Formula; Method; Calculated density [g cm⁻³]; Energy above the convex hull of competing phases [meV atom⁻¹]; Cohesive energy Ec [eV/atom]; observed
orthorhombic SrH2; r2SCAN; 3.35; -573; 2.82; density = 3.27 g/cm³ (distorted PbCl2 type), cohesive energy = 2.69 eV per atom